DFT results

[HSE] Si vacancy with added H near the interface of nitrided SiO2 on 4H-SiC(11-20), Δz = 2.2 Å into 4H-SiC from interface 1 (remark: one site in one model; a metastable level; the passivant doesn't stay bonded at the defect; the defect moves or rebonds away from this site; includes a wider rearrangement of the stack; its depth differs with its charge; this method missed its lab check): ε(+2/+1) − E_VBM, 4H-SiC = 1.27 eV